Computed values

methylated amorphous SiO2 with 2.8 Si-CH3/nm² and 1.4 OH/nm² (model of SiOCH), trimethylaluminium adsorbed, surface cell area 1.45 nm², p = 10 Pa / transition-state theory on ωB97M-V//r2SCAN+rVV10 (remark: not checked against measurements; one patch of a glass that a learned potential made; the slab may have a lower form) / log10(θ) at adsorption-desorption equilibrium for the intact molecule, 250 °C, reactions ignored: -4.9
gas-phase reaction CH3NHCHCH2 → CH2CHNH + CH3 / ωB97M(2)//PBE0-D3(BJ) / ΔH_r(T = 298 K): 304.8 kJ mol⁻¹
AlCl3/m-ZrO2(-111) (clean surface), molecular adsorbate, areal density 0.75 nm⁻² / r2SCAN+rVV10 (remark: at best metastable, as a reacted form is lower in r2SCAN+rVV10) / d_min(Cl_ads-Zr_surf): 2.79 Å / d_min(Al_ads-O_surf): 1.74 Å / largest adsorption-induced change in Al-Cl bond length: 0.138 Å
a 6-atom Ru cluster on Cu(100), lowest heaped or upright form / r2SCAN+rVV10 / shortest Ru-Ru distance in the cluster: 2.26 Å / shortest interatomic distance to Cu in the surface: 2.56 Å / net Bader charge of the cluster: 0.00 e / sum of the Hirshfeld spin moments of the cluster atoms: 2.2 μ_B / binding energy of the cluster to the surface, relative to the free cluster in the same frozen geometry (positive if bound): 10.90 eV
a free-standing (100) film of 6 cation layers cut from antipolar orthorhombic (Pbca) Hf0.5Zr0.5O2, indexed on a 10.0 × 5.2 × 5.1 Å cell, Hf and Zr in alternate planes, with 1 H2O taken up on each face per 27 Å² cell / one-shot HSE06 on r2SCAN+rVV10 orbitals and geometries (remark: not checked against measurements; sensitive to the arrangement of H; the k-mesh can miss a band edge) / mean ionization potential (IP) of the top and bottom surfaces: 7.59 eV / depth of the conduction band minimum below the vacuum level, averaged over both faces: 1.90 eV / calculated band gap (counting any surface states): 5.70 eV
amorphous In-Ga-Zn oxide (In:Ga:Zn = 1:3:6), O atom (bonded to 3 Zn; 2.81 Å from the defect) at an O vacancy holding two H (charge 0; as two H on metals; the missing O was bonded to 1 In, 1 Ga and 1 Zn; nearest metals Ga at 2.2 Å, Zn at 2.2 Å, In at 2.3 Å, Zn at 3.3 Å and Zn at 3.5 Å) / r2SCAN (remark: not checked against measurements; a learned potential made the glass; with the core hole its sign may differ) / initial-state ΔBE(O 1s) vs. the O mean in the defect-free film: -0.47 eV / O 1s BE shift (initial state only, same atom, defective minus pristine): 0.22 eV
gas-phase reaction RuCp(dmpd) + NH3 → RuCp(NH2) + Hdmpd, dmpd: 2,4-dimethylpentadienyl / PBE0-D3(BJ) (remark: not checked against measurements) / 298 K reaction enthalpy: 215.3 kJ mol⁻¹ / entropy of reaction, ΔS_rxn (T = 298 K, P = 1 bar): 73 J/(mol K)
gaseous Ta(allyl)Cl4, name: (allyl)tetrachlorotantalum / ωB97M-V//ωB97X-D3(BJ) / energy change on relaxation and rearrangement of the cation after vertical ionization: -0.96 eV / energy of the optimised anion relative to the vertically formed anion: -0.39 eV
gaseous SiEtCl3, name: trichloro(ethyl)silane / ωB97M-V//ωB97X-D3(BJ) / C 2p AO contribution to the ionized MO (vertical ionization): 41 % / Cl 3p AO contribution to the ionized MO (vertical ionization): 41 % / H 1s AO contribution to the ionized MO (vertical ionization): 10 % / root-mean-square radius of the orbital emptied on vertical ionisation: 2.2 Å
Al(CH3CH(CH2)CH3)3Cl adsorbed on Al/Ni-terminated NiAl(110) / rev-vdW-DF2 (remark: this method missed its lab check) / E_f (vs. Al(s), CH4(g), HCl(g), H2(g)): 5.57 eV
gas-phase reaction InCl2(NEt2) → InCl(NEt2) + Cl / r2SCAN-D4//PBE0-D3(BJ) (remark: not checked against measurements) / bond dissociation enthalpy at 298 K: 349.9 kJ mol⁻¹
α-Al2O3 [R-3c], Y on Al's site, in its lowest form at each charge / HSEsol (remark: not checked against measurements) / relaxation volume for q = +1, E_F at the VBM: 13.5 Å3 / relaxation volume in charge state +1 with the Fermi level at the conduction band minimum: 21.5 Å3